Calculated properties

Task: estimate the DFT-r2SCAN result for Cs5HBrF3 (Cm).
Answer: average distance d_avg from F to the 6 nearest atoms 3.093 Å and average distance d_avg from Br to the 6 nearest atoms 3.523 Å